First-principles data

At the r2SCAN+rVV10 shifted to the HSE06 gap level, Cs3LaAc2S6 (C2/m) shows a refractive index at long wavelengths of 2.09, an electronic permittivity of 4.37, a refractive index at 589 nm of 2.18, a birefringence at long wavelengths of 0.068, a birefringence at 589 nm of 0.084 and a Abbe number of 16.
At the r2SCAN shifted to the HSE06 gap level, beta-Zn3(PO4)2 (P21/c) shows a refractive index at long wavelengths of 1.67, an electronic permittivity of 2.81, a refractive index at 589 nm of 1.69, a birefringence at long wavelengths of 0.023, a birefringence at 589 nm of 0.024 and a Abbe number of 68.
According to r2SCAN+rVV10 shifted to the HSE06 gap, AcTlOBr2 (P4/nmm) has a refractive index at long wavelengths of 2.02, an electronic permittivity of 4.09, a refractive index at 589 nm of 2.10, a birefringence at long wavelengths of 0.118, a birefringence at 589 nm of 0.143 and a Abbe number of 18.
At the r2SCAN+rVV10 shifted to the HSE06 gap level, sodium tribromide (Pnma) shows a refractive index at long wavelengths of 2.12, an electronic permittivity of 4.50, a refractive index at 589 nm of 2.31, a birefringence at long wavelengths of 0.805, a birefringence at 589 nm of 1.058 and a Abbe number of 7.0.
At the r2SCAN shifted to the HSE06 gap level, strontium titanate (R-3c) shows a refractive index at long wavelengths of 2.23, an electronic permittivity of 4.97, a refractive index at 589 nm of 2.32, a birefringence at long wavelengths of 0.003, a birefringence at 589 nm of 0.003 and a Abbe number of 18. As measured, SrTiO3 (Pm-3m) has a refractive index of 2.49 and an electronic permittivity of 6.2 (from n squared). As measured, SrTiO3 (phase not stated) has a size of the birefringence of 0.001 (single crystal, 99% 18O-substituted, ferroelectric, approximate low-temperature maximum, zero field, rotating analyzer).
At the r2SCAN shifted to the HSE06 gap level, W2BiErO9 (Pnma) shows a refractive index at long wavelengths of 2.17, an electronic permittivity of 4.69, a refractive index at 589 nm of 2.23, a birefringence at long wavelengths of 0.090, a birefringence at 589 nm of 0.102 and a Abbe number of 26.
At the r2SCAN+U shifted to the HSE06 gap level, NbCo2Sr3O9 (C2) shows a refractive index at long wavelengths of 2.88, an electronic permittivity of 8.30, a refractive index at 589 nm of 2.68, a birefringence at long wavelengths of 0.818, a birefringence at 589 nm of 1.305 and an onset of direct absorption at 1 per μm of 1.23 eV.
At the r2SCAN shifted to the HSE06 gap level, AlIrRuTi (F-43m) shows a refractive index at long wavelengths of 5.03, an electronic permittivity of 25.3, a refractive index at 589 nm of 5.78, an onset of direct absorption at 1 per μm of 1.01 eV, a computed onset above band gap of 0.07 eV and an onset of direct absorption at 10 per μm of 1.43 eV.
According to r2SCAN shifted to the HSE06 gap, Pd3Zn2O8 (C2/m) has a refractive index at long wavelengths of 2.68, an electronic permittivity of 7.17, a refractive index at 589 nm of 2.93, a birefringence at long wavelengths of 0.227, a birefringence at 589 nm of 0.283 and an onset of direct absorption at 1 per μm of 2.70 eV.
According to r2SCAN shifted to the HSE06 gap, GaCa2F7 (Pnma) has a refractive index at long wavelengths of 1.44, an electronic permittivity of 2.07, a refractive index at 589 nm of 1.45, a birefringence at long wavelengths of 0.015, a birefringence at 589 nm of 0.016 and a Abbe number of 100.
According to r2SCAN+U shifted to the HSE06 gap, FeO (C2/m) has a refractive index at long wavelengths of 2.15, an electronic permittivity of 4.62, a refractive index at 589 nm of 2.22, a birefringence at long wavelengths of 0.071, a birefringence at 589 nm of 0.082 and an onset of direct absorption at 1 per μm of 3.26 eV. Measurements on FeO (Fm-3m) find a refractive index of 2.32 (at 589 nm, approximate value). Measurements on FeO (rocksalt, Fm-3m) find an electronic permittivity of 9.6 (nonstoichiometric Fe1-xO, infrared).
At the r2SCAN shifted to the HSE06 gap level, double perovskite RuGdBa2O6 shows a refractive index at long wavelengths of 2.28, an electronic permittivity of 5.18, a refractive index at 589 nm of 2.43, an onset of direct absorption at 1 per μm of 2.96 eV, a computed onset above band gap of 0.77 eV and an onset of direct absorption at 10 per μm of 3.00 eV.
At the r2SCAN+rVV10 shifted to the HSE06 gap level, magnesium tetrachloroaluminate (C2/c) shows a refractive index at long wavelengths of 1.67, an electronic permittivity of 2.79, a refractive index at 589 nm of 1.69, a birefringence at long wavelengths of 0.016, a birefringence at 589 nm of 0.018 and a Abbe number of 51.
According to r2SCAN+U shifted to the HSE06 gap, VCsHP3O10 (C2/c) has a refractive index at long wavelengths of 1.60, an electronic permittivity of 2.56, a refractive index at 589 nm of 1.62, a birefringence at long wavelengths of 0.038, a birefringence at 589 nm of 0.043 and a Abbe number of 57.
According to r2SCAN+rVV10 shifted to the HSE06 gap, ZnBa2Te2F2 (P-4m2) has a refractive index at long wavelengths of 2.32, an electronic permittivity of 5.39, a refractive index at 589 nm of 2.49, a birefringence at long wavelengths of 0.115, a birefringence at 589 nm of 0.165 and an onset of direct absorption at 1 per μm of 2.68 eV.
At the r2SCAN+rVV10 shifted to the HSE06 gap level, Cs5IBr4 (Immm) shows a refractive index at long wavelengths of 1.64, an electronic permittivity of 2.69, a refractive index at 589 nm of 1.67, a birefringence at long wavelengths of 0.001, a birefringence at 589 nm of 0.001 and a Abbe number of 34.